Calculated properties

compound  system  functional  remark  result
the reaction Al(CH3CH(CH2)CH3)2(dmap)* → Al(CH3CH(CH2)CH3)2* + dmap* on Al-terminated θ-CuAl2(001)  dmap: 1-dimethylamino-2-propoxide  harmonic transition-state theory on rev-vdW-DF2  this method missed its lab check on barriers; the barrier may be too low, as DFT didn't follow the whole path; DFT didn't follow the whole path  log10 of the forward rate constant in s⁻¹ (200 °C) 4.9; log10 of the forward rate constant in s⁻¹ (300 °C) 6.4; log10 of the forward rate constant in s⁻¹ (400 °C) 7.4; log10 of the backward rate constant in s⁻¹ (300 °C, per site at unit coverages) 5.4; log10 of the reaction probability per collision from the gas (300 °C) 0.0
the reaction CHCC* → CCC* + H* on Ru(10-15)  -  rev-vdW-DF2  this method missed its lab check  activation barrier from the adsorbed reactant 1.21 eV